Simulation summary

Cu(dmap)2 adsorbed on Al-terminated θ-CuAl2(001) (dmap: 1-dimethylamino-2-propoxide) was studied in rev-vdW-DF2 (remark: a bond is so stretched that an adsorbate may be little more than its pieces), where its shortest adsorbate-surface Cu-Cu bond length equals 2.37 Å and its shortest Cu-Al distance (adsorbate Cu, surface Al) equals 2.55 Å.